DFT results

crystal & space group & functional & reflectivity at 450 nm [%] & reflectivity at 550 nm [%] & reflectivity at 633 nm [%] & reflectivity at 650 nm [%] \\
\hline
YAlSi & Cmcm & DFT (r2SCAN) & 53 & 51 & 52 & 52 \\
Bi$_8$Pd$_3$La$_4$ & P$\bar{4}$m2 & r2SCAN+rVV10 & 41 & 44 & 46 & 47 \\
Cu$_2$Sc$_2$P$_3$ & C2/m & DFT (r2SCAN) & 44 & 48 & 50 & 49 \\
Zr4CTe5 & C2/m & r2SCAN+rVV10 & 36 & 38 & 37 & 38 \\
Ga$_4$Zn$_3$Sr$_2$Ge & P$\bar{4}$m2 & DFT (r2SCAN) & 56 & 55 & 58 & 58 \\
La4GeTe3 & Cmmm & r2SCAN+rVV10 & 26 & 27 & 28 & 28 \\
MnNi2Cu & I-4m2 & DFT (r2SCAN) & 61 & 62 & 65 & 65 \\
Zn$_2$Cu$_2$Y & P4/nmm & DFT (r2SCAN) & 44 & 74 & 81 & 81 \\
Co$_7$W & P$\bar{6}$m2 & DFT (r2SCAN) & 66 & 64 & 66 & 65 \\
Zn$_2$RhSc$_3$ & Cmmm & DFT (r2SCAN) & 43 & 46 & 49 & 49 \\
Ba$_2$Au$_6$SiBi & R$\bar{3}$m & DFT (r2SCAN) & 55 & 57 & 57 & 58 \\
Mn11Si5 & Pm-3m & DFT (r2SCAN) & 50 & 43 & 43 & 43 \\
Ag$_6$MgGe & P4/mmm & DFT (r2SCAN) & 57 & 80 & 82 & 82 \\
PtCo$_2$Sb$_6$ & P$\bar{3}$1m & DFT (r2SCAN) & 63 & 61 & 57 & 57 \\
AlInBa & C2/m & DFT (r2SCAN) & 61 & 58 & 58 & 57 \\
Pt2ZrGe & Cmcm & DFT (r2SCAN) & 50 & 54 & 52 & 52 \\
LaMgPd & P-62m & DFT (r2SCAN) & 44 & 59 & 65 & 66 \\
GaZn$_2$Au$_2$ & Pmmn & DFT (r2SCAN) & 62 & 70 & 79 & 80 \\
AlFe$_4$Zr & F$\bar{4}$3m & DFT (r2SCAN) & 50 & 57 & 57 & 56 \\
CrFe2Ni & Cmm2 & DFT (r2SCAN) & 60 & 61 & 64 & 64 \\
Ti2WFe5B2 & P4/mbm & DFT (r2SCAN) & 60 & 62 & 60 & 60 \\
BiInY & I4/mmm & r2SCAN+rVV10 & 50 & 51 & 60 & 60 \\
AgZrSc$_2$O & P4/mmm & DFT (r2SCAN) & 56 & 53 & 51 & 52 \\
In$_3$Pt$_{12}$Nb & P4/mmm & DFT (r2SCAN) & 59 & 65 & 64 & 64 \\